GaAlAuAgSe<sub>4</sub> (space group I-4, tetragonal) by HSE06 (remark: doubtful: the cell and its end members may not have kept one structure) → formation energy referenced to the I-4 phases of AgAuGa<sub>2</sub>Se<sub>4</sub> and AgAuAl<sub>2</sub>Se<sub>4</sub> 1.169 meV atom⁻¹